Simulation summary

We ran HSE06 on hexagonal ZnIrNb (space group P6̄m2, no. 187) and found that its V/N is 15.1 Å³ per atom.
We ran HSE06+D3(BJ) on monoclinic InSbSeTe₂ (space group C2/m, no. 12) (uniaxially strained by +3% along [010], zero transverse strain) and found that its calculated smallest direct gap is 0.355 eV, its energy difference ΔE with respect to the unstrained lattice is 6.317 meV/atom and its σ_uniaxial (tensile > 0) is 2.340 GPa.